Simulation summary

1. CsLiSbCl6 (P312, No. 149): r2SCAN+rVV10 mean net atomic charge of Cs from Bader analysis 0.90 e, mean net atomic charge of Li from Bader analysis 0.91 e, mean net atomic charge of Sb from Bader analysis 1.97 e, mean net atomic charge of Cl from Bader analysis -0.63 e